Simulation summary

| Formula | Case | Theory | Remark | Result |
|---|---|---|---|---|
| adsorbate-free Mo (110) facet | Si atom (bonded to 3 O and C) of intact adsorbed (3-aminopropyl)triethoxysilane, adsorption density 0.65 nm⁻² | r2SCAN ΔSCF on r2SCAN+rVV10 geometries | not checked against measurements | core-level Si 2p3/2 binding-energy shift (relative to Si bonded to 3 O and C in gaseous APTES, after adding the adsorbate-free surface's work function) 0.44 eV; initial-state part of the Si 2p3/2 shift (relative to Si bonded to 3 O and C in gaseous APTES, after adding the adsorbate-free surface's work function) 2.82 eV; final-state (screening) part of the Si 2p3/2 shift (relative to Si bonded to 3 O and C in gaseous APTES, after adding the adsorbate-free surface's work function) -2.38 eV |
| bare MgO(100) surface | Si atom (bonded to 2 H and 2 N, and to O of the surface) of intact adsorbed SiH2(NEt2)2, adsorption density 0.57 nm⁻² | r2SCAN ΔSCF on r2SCAN+rVV10 geometries | not checked against measurements | ΔE_B(Si 2p3/2) referenced to Si bonded to 2 H and 2 N in gas-phase SiH2(NEt2)2 -0.81 eV; initial-state part of the Si 2p3/2 shift (relative to Si bonded to 2 H and 2 N in gaseous SiH2(NEt2)2) 0.32 eV; final-state (screening) part of the Si 2p3/2 shift (relative to Si bonded to 2 H and 2 N in gaseous SiH2(NEt2)2) -1.13 eV |
| clean β-Ga2O3(010) surface | Si atom (in SiH2; bonded to 2 H, and to 2 O of the surface) of reacted SiH2Cl2 (split into SiH2 (on O) and 2 × Cl (on Ga)), adsorption density 0.73 nm⁻² | r2SCAN ΔSCF on r2SCAN+rVV10 geometries | not checked against measurements; the surface is metastable, as it has a lower form; other products may be lower | binding-energy shift ΔE_B of the Si 2p3/2 level from that of Si bound to 2 H and 2 Cl in gaseous SiH2Cl2 -0.90 eV; initial-state Si 2p3/2 binding-energy shift vs. Si bound to 2 H and 2 Cl in SiH2Cl2(g) 0.24 eV; final-state term of ΔE_B(Si 2p3/2) relative to Si coordinated to 2 H and 2 Cl in gaseous SiH2Cl2 -1.14 eV |
| clean, dimerized Si0.5Ge0.5(100) with p(2x2) dimer buckling | Si atom (bonded to 3 Cl and Si, and to Ge of the surface) of intact adsorbed Si2Cl6, adsorption density 0.82 nm⁻² | PBEsol ΔSCF on r2SCAN+rVV10 geometries | not checked against measurements; one random arrangement of the alloy; at best metastable, as a reacted form is lower | Si 2p3/2 core-electron binding energy shift (ΔCEBE) relative to Si bound to 3 Cl and Si in an isolated Si2Cl6 molecule -2.51 eV |
| bare Ta(110) | Si atom (in SiH; bonded to H, and to 4 Ta of the surface) of reacted SiH2I2 (split into SiH (on Ta), H (on Ta) and 2 × I (on Ta)), coverage 0.81 per nm² | PBEsol ΔSCF on r2SCAN+rVV10 geometries | not checked against measurements; other products may be lower | work-function-corrected Si 2p3/2 BE shift (adsorbate-free surface Φ added) relative to Si coordinated by 2 H and 2 I in gas-phase SiH2I2 -4.59 eV |
| adsorbate-free hexagonal La2O3(0001) | Si atom (in SiH3; bonded to 3 H, and to O of the surface) of reacted Si2H6 (split into SiH3 (on O) and SiH3 (on La)), adsorption density 0.83 nm⁻² | r2SCAN ΔSCF on r2SCAN+rVV10 geometries | not checked against measurements; other products may be lower; a little less sure, as it converged slowly | Si 2p3/2 core-electron binding energy shift (ΔCEBE) relative to Si bound to 3 H and Si in an isolated Si2H6 molecule -0.75 eV; Si 2p3/2 final-state shift vs. Si with 3 H and one Si as nearest neighbors in Si2H6 vapor -0.96 eV |
| hydroxylated monoclinic HfO2(-111) surface (2.3 terminal OH/nm², 2.3 bridging OH/nm²) | Si atom (in Br3Si; bonded to 3 Br, and to 2 O of the surface) of reacted SiBr4 (split into Br3Si (on Hf and O) and Br (on Hf)), adsorption density 0.76 nm⁻² | PBEsol ΔSCF on r2SCAN+rVV10 geometries | not checked against measurements; other products may be lower | Si 2p3/2 binding energy shift relative to Si bonded to 4 Br in gas-phase SiBr4 -1.57 eV |
| adsorbate-free Pt (111) facet | Si atom (in Cl3Si; bonded to 3 Cl, and to Pt of the surface) of the adsorbed product of the step SiCl4 → SiCl3* + Cl*, adsorption density 0.94 nm⁻² | r2SCAN ΔSCF on r2SCAN+rVV10 geometries | not checked against measurements; the program warned about the relaxation's electronic state; the product may have lower forms | work-function-corrected Si 2p3/2 binding energy shift vs. Si with 4 bonded Cl neighbours in SiCl4 vapour (Φ of the adsorbate-free surface added) -3.00 eV; silicon 2p3/2 chemical shift (initial-state part, relative to silicon bonded to 4 Cl in SiCl4 vapour, after adding the work function of the surface without adsorbates) -0.46 eV; final-state (FS) term of the Si 2p3/2 CLS (ref. Si bound to 4 Cl in SiCl4 gas, adsorbate-free surface WF added) -2.54 eV |
| hydroxylated anatase TiO2(001) at a terminal OH coverage of 4.7 nm⁻² | Si atom (in H2ISi; bonded to 2 H and I, and to O of the surface) of reacted SiH2I2 (split into H2ISi (on O) and I (on Ti)), adsorption density 0.78 nm⁻² | r2SCAN ΔSCF on r2SCAN+rVV10 geometries | not checked against measurements; the real surface's full reconstruction is left out; other products may be lower | binding-energy shift ΔE_B of the Si 2p3/2 level from that of Si bound to 2 H and 2 I in gaseous SiH2I2 -1.29 eV; initial-state Si 2p3/2 binding-energy shift vs. Si bound to 2 H and 2 I in SiH2I2(g) -0.40 eV; final-state term of ΔE_B(Si 2p3/2) relative to Si coordinated to 2 H and 2 I in gaseous SiH2I2 -0.89 eV |
| α-cristobalite SiO2(101) slab with single (Q3) silanols at a coverage of 4.9 nm⁻² | Si atom (in C4H12NOSi; bonded to H, O and N, and to O of the surface) of the adsorbed product of the step O-SiH2(NHtBu)* + OH → O-SiH(NHtBu)(OH)* + H (earlier: SiH2(NHtBu)2 binds at O-H and loses NHtBu as tBuNH2), adsorption density 0.61 nm⁻² | PBEsol ΔSCF on r2SCAN+rVV10 geometries | not checked against measurements; the product may have lower forms | core-level Si 2p3/2 binding-energy shift (relative to Si bonded to 2 H and 2 N in gaseous SiH2(NHtBu)2) 1.33 eV |
| adsorbate-free W (110) facet | Si atom (bonded to N and 3 C) of intact adsorbed trimethyl(pyrrolidino)silane, adsorption density 0.88 nm⁻² | RPBE ΔSCF on r2SCAN+rVV10 geometries | not checked against measurements; the hole is probably overscreened in this small cell | core-level Si 2p3/2 binding-energy shift (relative to Si bonded to N and 3 C in gaseous SiMe3(NC4H8), after adding the adsorbate-free surface's work function) 0.29 eV |
| β-Si3N4(0001) with 6.0 NH2 and 6.0 NH per nm² | Si atom (in a molecule with no bond to the surface; bonded to 2 H and 2 N) of intact adsorbed SiH2(NEt2)2, coverage 0.67 per nm² | HSE06 ΔSCF on r2SCAN+rVV10 geometries | not checked against measurements | ΔE_B(Si 2p3/2) referenced to Si bonded to 2 H and 2 N in gas-phase SiH2(NEt2)2 -0.69 eV |
| hydroxylated monoclinic ZrO2(-111), with 4.5 bridging OH per nm² | Si atom (in C4H13N2Si; bonded to H and 2 N, and to O of the surface) of the adsorbed product of the step O-H* + SiH(NMe2)3 → O-SiH(NMe2)2* + HNMe2, coverage 0.75 per nm² | PBEsol ΔSCF on r2SCAN+rVV10 geometries | not checked against measurements; the product may have lower forms | Si 2p3/2 CLS vs. Si bonded to H and 3 N in gas-phase SiH(NMe2)3 -0.17 eV |
| fluorinated bixbyite Y2O3(111), with 3.1 bridging F per nm² | Si atom (in C3H9Si; bonded to 3 C, and to O of the surface) of reacted SiMe3Cl (split into C3H9Si (on O) and Cl (on Y)), coverage 0.52 per nm² | r2SCAN ΔSCF on r2SCAN+rVV10 geometries | not checked against measurements; other products may be lower | ΔBE(Si 2p3/2) vs. Si bonded to 3 C and 1 Cl in Me3SiCl(g) -1.05 eV; ΔE_IS(Si 2p3/2) relative to Si bonded to 3 C and Cl in gaseous SiMe3Cl -0.16 eV; final-state (screening) part of the Si 2p3/2 shift relative to Si bonded to 3 C and Cl in gaseous SiMe3Cl -0.89 eV |
| bare, unpassivated (001) surface of the C54 polymorph of TiSi2 | Si atom (bonded to 2 H, and to 2 Si and Ti of the surface) of intact adsorbed SiH2, adsorption density 0.64 nm⁻² | PBEsol ΔSCF on r2SCAN+rVV10 geometries | not checked against measurements; the thin slab distorts; the surface is metastable, as it has a lower form | work-function-corrected Si 2p3/2 binding energy shift vs. Si with 2 bonded H neighbours in SiH2 vapour (Φ of the adsorbate-free surface added) -4.76 eV |
| clean hexagonal 4H-SiC(11-20) | Si atom (bonded to 3 C and N) of intact adsorbed SiMe3(NMe2), adsorption density 0.93 nm⁻² | r2SCAN ΔSCF on r2SCAN+rVV10 geometries | not checked against measurements; at best metastable, as a reacted form is lower | Si 2p3/2 BE shift relative to gas-phase TMSDMA (Si bonded to N and 3 C) 0.93 eV; initial-state part of the Si 2p3/2 BE shift, referenced to Si bonded to N and 3 C in gaseous SiMe3(NMe2) 2.26 eV; silicon 2p3/2 shift, final-state (screening) part, relative to Si bonded to N and 3 C in gaseous dimethylaminotrimethylsilane -1.33 eV |
| (2×2)-O_hcp/Ru(0001) at θ_O = 0.25 | Si atom (bonded to H and 2 N, and to O and Ru of the surface) of intact adsorbed SiH2(NMe2)2, adsorption density 0.99 nm⁻² | r2SCAN ΔSCF on r2SCAN+rVV10 geometries | not checked against measurements; at best metastable, as a reacted form is lower; a bond of the surface opens | core-level Si 2p3/2 binding-energy shift (relative to Si bonded to 2 H and 2 N in gaseous SiH2(NMe2)2, after adding the adsorbate-free surface's work function) -0.70 eV; initial-state part of the Si 2p3/2 shift (relative to Si bonded to 2 H and 2 N in gaseous SiH2(NMe2)2, after adding the adsorbate-free surface's work function) 1.89 eV; final-state (screening) part of the Si 2p3/2 shift (relative to Si bonded to 2 H and 2 N in gaseous SiH2(NMe2)2, after adding the adsorbate-free surface's work function) -2.59 eV |
| adsorbate-free Co (0001) facet | Si atom (in SiH; bonded to H, and to 3 Co of the surface) of the adsorbed product of the step SiH3* → SiH2* + H* (earlier: SiH4 dissociates at its bond to H), adsorption density 1.19 nm⁻² | RPBE ΔSCF on r2SCAN+rVV10 geometries | not checked against measurements; the product may have lower forms | work-function-corrected Si 2p3/2 binding energy shift vs. Si with 4 bonded H neighbours in SiH4 vapour (Φ of the adsorbate-free surface added) -2.96 eV |
| AlN(10-10), with one OH on each top Al and one H on each top N | Si atom (in Cl5Si2; bonded to 3 Cl and Si) of the adsorbed product of the step O-H* + Si2Cl6 → O-Si(SiCl3)Cl2* + HCl (SiCl3 = trichlorosilyl), coverage 1.08 per nm² | PBEsol ΔSCF on r2SCAN+rVV10 geometries | not checked against measurements; the surface is metastable, as it has a lower form; the product may have lower forms | Si 2p3/2 core-electron binding energy shift (ΔCEBE) relative to Si bound to 3 Cl and Si in an isolated Si2Cl6 molecule -1.47 eV |
| bare NiSi(010), in the setting Pnma, whose b is the shortest axis | Si atom (bonded to 2 H, and to 2 Ni and Si of the surface) of intact adsorbed SiH2, coverage 0.89 per nm² | r2SCAN ΔSCF on r2SCAN+rVV10 geometries | not checked against measurements; the thin slab distorts; the surface is metastable, as it has a lower form; at best metastable, as a reacted form is lower; a bond of the surface opens | work-function-corrected Si 2p3/2 binding energy shift vs. Si with 2 bonded H neighbours in SiH2 vapour (Φ of the adsorbate-free surface added) -4.28 eV; silicon 2p3/2 chemical shift (initial-state part, relative to silicon bonded to 2 H in SiH2 vapour, after adding the work function of the surface without adsorbates) -0.09 eV; final-state (FS) term of the Si 2p3/2 CLS (ref. Si bound to 2 H in SiH2 gas, adsorbate-free surface WF added) -4.19 eV |
| Si(100)-(2×1):H,OH with one of each on every dimer and all OH along the same edge of the row | Si atom (bonded to 2 F, and to O of the surface) of intact adsorbed SiF2, adsorption density 0.85 nm⁻² | HSE06 ΔSCF on r2SCAN+rVV10 geometries | not checked against measurements; the surface is metastable, as it has a lower form; at best metastable, as a reacted form is lower | Si 2p3/2 binding energy shift relative to Si bonded to 2 F in gas-phase SiF2 -3.64 eV |
| bare a-Al2O3 | Si atom (bonded to 2 H and 2 Cl) of intact adsorbed SiH2Cl2, adsorption density 0.90 nm⁻² | PBEsol ΔSCF on r2SCAN+rVV10 geometries | not checked against measurements; one small patch, and a learned potential made the glass; at best metastable, as a reacted form is lower | binding-energy shift ΔE_B of the Si 2p3/2 level from that of Si bound to 2 H and 2 Cl in gaseous SiH2Cl2 -0.15 eV |
| hydroxylated ZnO(10-10) surface of wurtzite with 3.0 terminal OH, 3.0 bridging OH and 3.0 H2O molecules per nm² | Si atom (in ClH2Si; bonded to 2 H and Cl, and to O of the surface) of the adsorbed product of the step O-H* + SiH2Cl2 → O-SiH2Cl* + HCl, adsorption density 0.75 nm⁻² | r2SCAN ΔSCF on r2SCAN+rVV10 geometries | not checked against measurements; the product may have lower forms | binding-energy shift ΔE_B of the Si 2p3/2 level from that of Si bound to 2 H and 2 Cl in gaseous SiH2Cl2 -2.32 eV; initial-state Si 2p3/2 binding-energy shift vs. Si bound to 2 H and 2 Cl in SiH2Cl2(g) -1.31 eV; final-state term of ΔE_B(Si 2p3/2) relative to Si coordinated to 2 H and 2 Cl in gaseous SiH2Cl2 -1.01 eV |
| bare TiN(100) surface | Si atom (bonded to 3 H and Cl, and to N of the surface) of intact adsorbed SiH3Cl, adsorption density 0.86 nm⁻² | RPBE ΔSCF on r2SCAN+rVV10 geometries | not checked against measurements; at best metastable, as a reacted form is lower | vacuum-referenced Si 2p3/2 BE shift (adsorbate-free substrate's work function added) from the gas-phase SiH3Cl value for Si with bonds to 3 H and Cl -3.41 eV |
| adsorbate-free Pd (111) facet | Si atom (in SiH; bonded to H, and to 3 Pd of the surface) of reacted SiH2I2 (split into SiH (on Pd), H (on Pd) and 2 × I (on Pd)), adsorption density 0.95 nm⁻² | RPBE ΔSCF on r2SCAN+rVV10 geometries | not checked against measurements; other products may be lower | work-function-corrected Si 2p3/2 BE shift (adsorbate-free surface Φ added) relative to Si coordinated by 2 H and 2 I in gas-phase SiH2I2 -3.27 eV |
| bare Cu(100) | Si atom (in H8NSi3; bonded to 3 H and N) of reacted trisilylamine (split into H8NSi3 (on Cu) and H (on Cu)), coverage 0.99 per nm² | RPBE ΔSCF on r2SCAN+rVV10 geometries | not checked against measurements; other products may be lower | vacuum-referenced Si 2p3/2 BE shift (adsorbate-free substrate's work function added) from the gas-phase SiH3(NSi2H6) value for Si with bonds to 3 H and N -1.65 eV |